Simulation summary

bare C54-TiSi2(001), HfCl4 adsorbed on a full inhibitor layer of acetylacetone (enol) (bound by Hacac → C5H7O2* + H*; 2.6 per nm²), 1.57 nm² cell, gas at 10 Pa; transition-state theory on rev-vdW-DF2//r²SCAN+rVV10 (remark: not checked against measurements; the slab has a lower form; with estimated vibrations); log10 of the equilibrium site occupancy (fraction of sites) by the intact molecule at 250 °C, neglecting reactions: -10.7
amorphous HfO2 with 6.7 OH per nm², (cyclopentadienyl)tris(dimethylamido)hafnium adsorbed on a full inhibitor layer of trimethoxy(propyl)silane (bound by Si(nPr)(OMe)3 + H* → SiC5H13O2* + CH4O; 2.5 per nm²), less one molecule per cell,, 1.19 nm² cell, gas at 10 Pa; transition-state theory on HSE06-D3(BJ)//r²SCAN+rVV10 (remark: not checked against measurements; one patch of a glass that a learned potential made; with estimated vibrations); log10 of the equilibrium site occupancy (fraction of sites) by the intact molecule at 250 °C, neglecting reactions: -5.2
bare TiN(100), tricarbonyl(trimethylenemethane)ruthenium adsorbed on a full inhibitor layer of bis(dimethylamino)dimethylsilane (bound by SiMe2(NMe2)2 → SiC4H12N* + C2H6N*; 1.1 per nm²), less one molecule per cell,, 1.78 nm² cell, gas at 10 Pa; transition-state theory on optB88-vdW//r²SCAN+rVV10 (remark: not checked against measurements; its electronic state is in doubt; the adsorbed precursor has a lower state, perhaps behind a barrier; with estimated vibrations); log10 of the equilibrium site occupancy (fraction of sites) by the intact molecule at 250 °C, neglecting reactions: -6.2
amorphous Al₂O₃ with 7.2 OH/nm², MoO2Cl2 adsorbed on a full inhibitor layer of butylamine (bound by BuNH2 + OH* → C4H10N* + H2O; 3.6 per nm²), 1.11 nm² supercell, gas pressure 10 Pa; transition-state theory on ωB97M-V//r²SCAN+rVV10 (remark: not checked against measurements; one patch of a glass that a learned potential made; the slab has a lower form; with estimated vibrations); log10 of the equilibrium site occupancy (fraction of sites) by the intact molecule at 400 °C, neglecting reactions: -6.0
amorphous TiO2 with 4.1 OH per nm², aniline adsorbed, 1.46 nm² cell, gas at 10 Pa; transition-state theory on ωB97M-V//r²SCAN+rVV10 (remark: not checked against measurements; one patch of a glass that a learned potential made); log10 of the equilibrium site occupancy (fraction of sites) by the intact molecule at 250 °C, neglecting reactions: -1.6
Ru(0001) (clean surface), tetrakis(tert-butoxo)hafnium adsorbed on a full inhibitor layer of 3-hexyne (bound by hexyne → C6H9* + ½ H2; 3.2 per nm²), less one molecule per cell,, 1.57 nm² supercell, gas pressure 10 Pa; transition-state theory on rev-vdW-DF2//r²SCAN+rVV10 (remark: not checked against measurements; with estimated vibrations); log10 of the equilibrium site occupancy (fraction of sites) by the intact molecule at 250 °C, neglecting reactions: -10.8
amorphous Si₃N₄ with surface densities of 4.3 NH₂ and 4.3 NH per nm², bis(ethylbenzene)molybdenum adsorbed on a full inhibitor layer of butanal (bound by butanal → C4H8O*; 0.9 per nm²), 1.16 nm² supercell, gas pressure 10 Pa; transition-state theory on rev-vdW-DF2//r²SCAN+rVV10 (remark: not checked against measurements; crowded by its periodic images; one patch of a glass that a learned potential made; the slab has a lower form; with estimated vibrations); log10 of the equilibrium site occupancy (fraction of sites) by the intact molecule at 250 °C, neglecting reactions: -6.4
NH₂-covered SiO₂(101) in the α-cristobalite phase with an areal density of 4.9 NH₂/nm², (dimethylamino)trimethylsilane adsorbed, 1.63 nm² supercell, gas pressure 10 Pa; transition-state theory on r²SCAN+rVV10 (remark: not checked against measurements; the slab has a lower form; the surface is metastable, as it has a lower form); log10 of the equilibrium site occupancy (fraction of sites) by the intact molecule at 250 °C, neglecting reactions: -7.5
W native oxide, modeled as a-WO₃ with 4.1 OH/nm², tricarbonyl(trimethylenemethane)ruthenium adsorbed on a full inhibitor layer of trimethoxy(propyl)silane (bound by Si(nPr)(OMe)3 + H* → SiC5H13O2* + CH4O; 2.0 per nm²), 1.46 nm² supercell, gas pressure 10 Pa; transition-state theory on r²SCAN+rVV10 (remark: not checked against measurements; one patch of a glass that a learned potential made; with estimated vibrations); log10 of the equilibrium site occupancy (fraction of sites) by the intact molecule at 250 °C, neglecting reactions: -9.1
amorphous Ta₂O₅ with 4.7 OH/nm², HfCl4 adsorbed on a full inhibitor layer of acetylacetone (enol) (bound by Hacac + OH* → C5H7O2* + H2O; 3.1 per nm²), less one molecule per cell,, 1.27 nm² supercell, gas pressure 10 Pa; transition-state theory on optB88-vdW//r²SCAN+rVV10 (remark: not checked against measurements; one patch of a glass that a learned potential made; the slab has a lower form; with estimated vibrations); log10 of the equilibrium site occupancy (fraction of sites) by the intact molecule at 250 °C, neglecting reactions: 0.0
bare W(110), HfCl4 adsorbed on a full inhibitor layer of pentanenitrile (bound by BuCN → C5H8N* + ½ H2; 2.7 per nm²), less one molecule per cell,, 1.48 nm² cell, gas at 10 Pa; transition-state theory on optB88-vdW//r²SCAN+rVV10 (remark: not checked against measurements; with estimated vibrations); log10 of the equilibrium site occupancy (fraction of sites) by the intact molecule at 250 °C, neglecting reactions: 0.0
Cu(111) (clean surface), HfCl4 adsorbed on a full inhibitor layer of methanethiol (bound by MeSH → CH3S* + ½ H2; 6.1 per nm²), less one molecule per cell,, 1.48 nm² supercell, gas pressure 10 Pa; transition-state theory on optB88-vdW//r²SCAN+rVV10 (remark: not checked against measurements; the inhibitors move aside, over an unknown barrier; with estimated vibrations); log10 of the equilibrium site occupancy (fraction of sites) by the intact molecule at 250 °C, neglecting reactions: 0.0
wurtzite CoO(0001) with 5.7 bridging OH per nm² (a model of cobalt's native oxide), MoCl5 adsorbed on a full inhibitor layer of acetylacetone (enol) (bound by Hacac + OH* → C5H7O2* + H2O; 2.8 per nm²), less one molecule per cell,, 1.40 nm² cell, gas at 10 Pa; transition-state theory on r²SCAN+rVV10 (remark: not checked against measurements; a surface atom is drawn up, over an unknown barrier; with estimated vibrations); log10 of the equilibrium site occupancy (fraction of sites) by the intact molecule at 400 °C, neglecting reactions: 0.0
hydroxylated monoclinic ZrO2(-111), with 4.5 bridging OH per nm², carrying the product of O-H* + MoO2Cl2 → O-MoO2Cl* + HCl, H2 adsorbed, 1.33 nm² supercell, gas pressure 10 Pa; transition-state theory on rev-vdW-DF2//r²SCAN+rVV10 (remark: not checked against measurements; the precursor's own reaction is doubtful); log10 of the equilibrium site occupancy (fraction of sites) by the intact molecule at 250 °C, neglecting reactions: -8.3
Si(100)-(2×1), with one NH2 and one H on each dimer, and every NH2 on the same side of the row, (dimethylamino)trimethylsilane adsorbed, 1.18 nm² cell, gas at 10 Pa; transition-state theory on rev-vdW-DF2//r²SCAN+rVV10 (remark: not checked against measurements); log10 of the equilibrium site occupancy (fraction of sites) by the intact molecule at 250 °C, neglecting reactions: -9.2
bare Mo(110), MoCl5 adsorbed on a full inhibitor layer of butyl(dimethylamino)dimethylsilane (bound by SiMe2(nBu)(NMe2) → SiC8H20N* + ½ H2; 2.0 per nm²), 1.54 nm² cell, gas at 10 Pa; transition-state theory on r²SCAN+rVV10 (remark: not checked against measurements; the adsorbed precursor is ionized, so this holds only at about one per cell; with estimated vibrations); log10 of the equilibrium site occupancy (fraction of sites) by the intact molecule at 400 °C, neglecting reactions: 0.0